Computed values

At the DFT (r2SCAN) level, the S-N pair (SAs–NAs) in gallium arsenide GaAs (charge +1, Cs symmetry, local vibrational mode: the 3rd highest of 3) (remark: the cell may be too small) shows a fractional contribution of the defect's nitrogen atom to the kinetic energy of the mode of 0.94 and a tilt of the defect N atom's oscillation direction away from ⟨111⟩ of 1 deg.

At the binary-encounter-Bethe (BEB) theory on G0W0 levels//ωB97X-D3(BJ) level, gaseous IrMe(CO) (name: carbonyl(methyl)iridium) (remark: not checked against measurements) shows a total electron ionization cross section at 50 eV of 13.8 Å², a total electron ionization cross section at 70 eV of 14.4 Å², a total electron ionization cross section at 100 eV of 14.0 Å², a total electron ionization cross section at 200 eV of 11.2 Å², a total electron ionization cross section at 500 eV of 6.64 Å² and a total electron ionization cross section at 1000 eV of 4.05 Å².

According to r2SCAN+rVV10 with HSE06 band edges, the Pd interstitial (Pd$_\text{i}$) in ordered AlSb$_{0.75}$As$_{0.25}$ (space group P-43m) (an ordered alloy, in the growth that favours it most, with chemical potentials relative to the elements of -1.36 eV for Pd) (remark: a lower state may be missing; not checked against measurements) has a formation energy (charge +1, Fermi level at VBM) of 1.52 eV, a formation energy (charge 0, Fermi level at VBM) of 1.76 eV, a formation energy (charge -2, Fermi level at VBM) of 5.36 eV and a defect formation enthalpy with the Fermi energy at midgap of 1.76 eV.

According to r2SCAN on r2SCAN+rVV10 geometries, a surface N atom (bonded to 4 Ga; 0.1 Å below the adsorbate-free surface's top heavy atom) beside reacted NF3 (split into N2 (with N from the slab, on Ga) and 3 × F (on Ga)) on bare GaN (10-10) substrate (coverage 1.01 per nm²) (remark: other products may be lower) has an atoms-in-molecules (AIM) charge on N in the ground state of -1.61 e and a Q$_{Bader}$ of N (final state, incl. core-hole charge) of -1.33 e.

According to hybrid DFT (HSE06), a C vacancy near the SiO$_2$/4H-SiC(1-100) interface (0.2 Å into the 4H-SiC from interface 1, at a site bonded to 1 O + 3 Si, Fermi level at the VBM of 4H-SiC, against graphite) (remark: one site in one model; the defect moves or rebonds away from this site; its rebonding leaves an atom further out short of a bond; not checked against measurements) has a defect formation energy in charge state +1 of -3.51 eV, a defect formation energy in charge state 0 of -2.02 eV and a defect formation energy in charge state -1 of 1.79 eV.

At the r2SCAN on HSE06 geometries level, Mg on Al's site next to Mg on Al's site in wurtzite AlN (space group P63mc) (charge -1, spin 1/2, about Cs symmetry, nucleus: Al with 4 N at 1.85 to 1.90 Å, 2.95 Å from the atom with the most spin) (remark: the isotropic part lacks core polarization) shows a ²⁷Al Fermi contact coupling A$_{iso}$ of 2.12 MHz and a ²⁷Al dipolar hyperfine coupling b (A$_∥$ = a$_{iso}$ + 2b) of 0.35 MHz.

According to transition-state theory on PBEsol, a single Cu atom adsorbed on a pseudomorphic Ir single layer on Cu(111) (remark: not checked against measurements; probably depends on the cell's size; the added element's arrangement is assumed; the prefactor is assumed, and may be tenfold off) has a jump rate per path along the easiest diffusion direction at 25 °C of 1e+10 s⁻¹ and a jump rate per path along the easiest diffusion direction at 100 °C of 4.7e+10 s⁻¹.

At the DFT (r2SCAN) level, the H-Be pair (H$_\text{i}$–Be$_\text{Al}$) in aluminum arsenide AlAs (charge 0) shows a Bader charge of one As atom 2.4 Å from the defect center of -1.12 e, an As Bader charge averaged over 3 atoms located 2.5 Å from the center of the defect of -2.02 e, an Al Bader charge averaged over 3 atoms located 3.8 Å from the center of the defect of 1.99 e, an Al Bader charge averaged over 4 atoms located 4.0 Å from the center of the defect of 1.99 e and an Al Bader charge averaged over 3 atoms located 4.3 Å from the center of the defect of 1.99 e.